Simulation summary

crystal  space group  system  functional  remark  result
monoclinic GeMnO₄  C2/m  -  HSE06 hybrid DFT  -  electron effective mass 0.72 m0
tetragonal HgK₂SiTe₄  P4₂/mcm  P4̄2m-type order, 0% pairs of dissimilar atoms  HSE06 hybrid DFT  -  calculated electronic band gap 0.63 eV
rhombohedral Cu₅Ir  R32  -  r2SCAN meta-GGA  -  V/N 12.1 Å³ per atom
AlBiO3  C2/m  +2% biaxial strain in the (001) plane, other dimensions held  DFT (PBEsol)  doubtful  directionally averaged hole effective mass (harmonic mean) 2.486 m0
rhombohedral AlGaHfMgO₆  R3  -  MACE-MPA-0 (machine-learned potential)  -  incompressibility 164 GPa
cubic Fe₃S₄Zn  P4̄3m  -  MACE-MPA-0 (machine-learned potential)  not the ground state; without LO-TO splitting  highest-frequency Γ mode without LO–TO splitting 266 cm^-1
orthorhombic B₄Co₂Cr  Immm  -  TM  -  V/N 7.5 Å³ per atom
monoclinic Co₂Ni₃Pt₂  C2/m  uniaxially strained by +2.4% along [010]  PBEsol+SOC  -  D(E) averaged from about 0.2 eV below to about 0.2 eV above EF 1.140 states/eV per atom; maximum spin magnetic moment on a single atom 1.764 μB; highest atom-resolved orbital moment mL in absolute value 0.083 μB
rhombohedral CoNb₂Os₃  R3̄m  -  MS-PBEl  -  D(E) averaged from about 0.2 eV below to about 0.2 eV above EF 0.964 states/eV per atom
cubic HfLi₄Zn  F4̄3m  -  HSE06 hybrid DFT  doubtful: it includes the strain energy of another functional's geometry  ΔEf 0.26 eV/atom
trigonal Al₃As₂Ga₃P₄  P3m1  -  PBEsol+SOC  -  incompressibility 80 GPa
tetragonal Au₂CuIn  P4/mmm  -  PET-OMAD-S (machine-learned potential)  -  frequency of the lowest Γ-point optical mode (negative values denote imaginary frequencies) 59.17 cm^-1